Calculated properties

According to DFT (r2SCAN), yttrium oxyorthogermanate (Cmc21) has an electron effective mass of 0.56 m_e.

According to DFT (LDA), In2GaAl3N6 (P3m1) (remark: doubtful: it includes the strain energy of another functional's geometry) has a formation energy of -0.97 eV/atom.

At the DFT (r2SCAN) level, Mg2Bi2AsP (C2) shows an electron effective mass of 0.17 m_e.

According to rigid-ion Morse (force field), cubic CaSiO3 perovskite (Pm-3m) (+1.5% biaxial strain in the (110) plane) has a lowest optical phonon at the zone centre (negative if imaginary) of 212.1 cm⁻¹.

According to r2SCAN+D3(BJ)-ATM, lithium platinate (C2/m) has a static dielectric constant of 16.6.

At the DFT (LDA) level, Na2LiInBr2Cl4 (P1) (-0.8% [100] uniaxial strain) shows a calculated smallest direct gap of 3.224 eV.

At the PBEsol+D3 level, SeO2 (Pmc21) shows a calculated smallest direct gap of 3.775 eV.

At the DFT-PBEsol level, La2ZnGa (P4/mmm) shows an elastic Debye temperature of 216.2 K.